Simulation summary

Formula & Symmetry & Case & Theory & Result \\
\hline
trigonal VZr$_{2}$CN$_{2}$ & P3m1 & in the unit cell of Ti$_{2}$VCN$_{2}$ & PBEsol & electronic density of states near the Fermi level (within about 0.2 eV) 0.302 states/eV per atom; free-carrier plasma energy averaged over all directions 5.477 eV; intraband plasma energy for polarisation parallel to the basal plane 5.233 eV; unscreened plasma frequency along c 5.936 eV; product of resistivity and electron mean free path, averaged over directions 10.55 10⁻¹⁶ Ω m²; in-plane ρλ product 11.11 10⁻¹⁶ Ω m² \\
tetragonal IrWTa$_{2}$ & P4/mmm & - & LDA & electronic density of states near the Fermi level (within about 0.2 eV) 0.632 states/eV per atom \\